| formula | symmetry | functional | result |
|---|---|---|---|
| RbMgPuCl$_6$ | P-31c, trigonal | r2SCAN+rVV10 shifted to the HSE06 gap | real part of the refractive index at 589 nm with the electric field perpendicular to c 1.62; refractive index along the c axis at 589 nm 1.59 |
| triclinic C9H12LiNO3 | P-1, no. 2 | r2SCAN+rVV10 shifted to the HSE06 gap | n(589 nm) at 8° from the b axis 1.53; 589 nm refractive index along an indicatrix axis inclined at 28° to a 1.72; principal refractive index at 589 nm (axis inclined 26° to c) 1.76 |
| AgOsCl$_5$ | C2/c, monoclinic | r2SCAN+rVV10 shifted to the HSE06 gap | n (E ∥ b, λ = 589 nm) 2.27; 589 nm refractive index along an indicatrix axis inclined at 53° to a 2.61; principal refractive index at 589 nm (axis inclined 33° to c) 2.82 |
| CaCrO$_4$ (calcium chromate(VI)) | Cmcm, orthorhombic | r2SCAN shifted to the HSE06 gap | n (E ∥ a, λ = 589 nm) 2.03; n (E ∥ b, λ = 589 nm) 2.00; refractive index along the c axis at 589 nm 2.05 |
| Ag$_5$HgCl$_{12}$ | P-1, triclinic | r2SCAN+rVV10 shifted to the HSE06 gap | n(589 nm) at 31° from the b axis 1.52; 589 nm refractive index along an indicatrix axis inclined at 38° to a 2.29; principal refractive index at 589 nm (axis inclined 43° to c) 2.43 |
| Tl$_2$TbDySe$_4$ | P2/m, monoclinic | r2SCAN+rVV10 shifted to the HSE06 gap | n (E ∥ b, λ = 589 nm) 2.94; n (E ∥ a, λ = 589 nm) 2.94; n(589 nm, E ⊥ ab) 3.06 |
| SnP$_2$O$_7$ (stannic pyrophosphate) | P-1, triclinic | r2SCAN shifted to the HSE06 gap | principal refractive index at 589 nm (axis inclined 29° to c) 1.59; 589 nm refractive index along an indicatrix axis inclined at 49° to a 1.60; 589 nm refractive index along an indicatrix axis inclined at 41° to a 1.61 |
| CuPdCl$_6$ | C2/m, monoclinic | r2SCAN+rVV10 shifted to the HSE06 gap | 589 nm refractive index along an indicatrix axis inclined at 56° to a 3.33; n(589 nm) at 8° from the b axis 3.93; principal refractive index at 589 nm (axis inclined 33° to c) 4.05 |
| monoclinic ZnMnTi(PO4)3 | Cc, no. 9 | r2SCAN+U shifted to the HSE06 gap | refractive index (589 nm, nearly ⊥ ab plane) 1.84; n (E ∥ b, λ = 589 nm) 1.88; 589 nm refractive index along an indicatrix axis inclined at 3° to a 1.89 |
| Gd$_2$(BO$_3$)F$_3$ | P2$_1$/c, monoclinic | r2SCAN shifted to the HSE06 gap | principal refractive index at 589 nm (axis close to the bc-plane normal) 1.68; n (E ∥ b, λ = 589 nm) 1.70; principal refractive index at 589 nm (axis inclined 5° to c) 1.71 |
| Na$_4$Sr$_2$SiP$_4$ | Cc, monoclinic | r2SCAN shifted to the HSE06 gap | 589 nm refractive index along an indicatrix axis inclined at 28° to a 2.85; principal refractive index at 589 nm (axis inclined 28° to c) 2.89; n (E ∥ b, λ = 589 nm) 2.95 |
| Cs2Se | Pnma | r2SCAN+rVV10 shifted to the HSE06 gap | n (E ∥ a, λ = 589 nm) 2.11; n (E ∥ b, λ = 589 nm) 2.11; refractive index along the c axis at 589 nm 2.15 |
| Li$_2$CaUF$_8$ | I-4, tetragonal | r2SCAN+U shifted to the HSE06 gap | real part of the refractive index at 589 nm with the electric field perpendicular to c 1.51; refractive index along the c axis at 589 nm 1.54 |
| Na$_2$PbHf$_3$O$_8$ | R3m, rhombohedral | r2SCAN shifted to the HSE06 gap + SOC | real part of the refractive index at 589 nm with the electric field perpendicular to c 2.03; refractive index along the c axis at 589 nm 1.91 |
| GdAgS$_2$ | P4$_1$2$_1$2, tetragonal | r2SCAN shifted to the HSE06 gap | real part of the refractive index at 589 nm with the electric field perpendicular to c 2.68; refractive index along the c axis at 589 nm 2.63 |
| NaGdCu$_2$F$_8$ | I422, tetragonal | r2SCAN shifted to the HSE06 gap | real part of the refractive index at 589 nm with the electric field perpendicular to c 1.50; refractive index along the c axis at 589 nm 1.52 |